DFT results

Task: estimate the LDA result for a Sb atom occupying a Ni lattice site in rutile NiF$_2$ (site fraction 1/8) (remark: doubtful: it includes the strain energy of another functional's geometry).
Answer: ΔE$_{sub}$ -0.15 eV

Q: What does PET-OMat-S (machine-learned potential) give for Pd substituting for Au in B11 TiAu (P4/nmm) (1 in 16)?
A: The ΔE$_{sub}$ is -0.19 eV.

Task: estimate the r2SCAN+D3(BJ)-ATM result for Ca substituting for Mg in MgTiF6 (Fm-3m) (1 in 8).
Answer: ΔE$_{sub}$ -1.31 eV

Task: estimate the PBEsol result for W substituting for Mo in Nb2MoRu (Fm-3m) (1 in 8).
Answer: ΔE$_{sub}$ 0.30 eV

Q: What does PBEsol give for an O atom occupying a N lattice site in tetragonal Ga$_2$Fe$_6$N (#123) (site fraction 1/4)?
A: The ΔE$_{sub}$ is 0.18 eV.

Q: What does MACE-MPA-0 (machine-learned potential) give for Zn substituting for Mn in MnFe2Si (Fm-3m) (1 in 8)?
A: The ΔE$_{sub}$ is 1.02 eV.

Q: What does r2SCAN+rVV10 give for a Pt atom occupying an In lattice site (6-fold site) in rhombohedral In$_3$Se$_4$ (#166) (site fraction 1/12)?
A: The ΔE$_{sub}$ is 0.67 eV.

Q: What does LDA give for a Ni atom occupying a Pd lattice site in hexagonal Al$_9$Pd$_2$Ba (#191) (site fraction 1/4) (remark: doubtful: it includes the strain energy of another functional's geometry)?
A: The ΔE$_{sub}$ is -0.05 eV.